V_O–H complex near the a-La2O3/a-HfO2 interface, 0.5 Å into the a-HfO2 from interface 1 by r²SCAN (remark: one site in one model; a metastable level in HSE06; the glass itself may hold the carrier; the passivant doesn't stay bonded at the defect; includes a wider rearrangement of the stack; the same calculation in HSE06 missed its lab check) => (+3/+2) charge transition level above the VBM of amorphous La2O3 3.29 eV, (+2/+1) charge transition level above the VBM of amorphous La2O3 0.48 eV
oxygen vacancy (V_O) close to the interface between amorphous La2O3 and amorphous SiO2, 1.6 Å into the a-SiO2 from interface 1 by HISS (remark: one site in one model; the defect moves or rebonds away from this site; the same calculation in HSE06 missed its lab check) => (+2/0) charge transition level above the VBM of amorphous La2O3 3.03 eV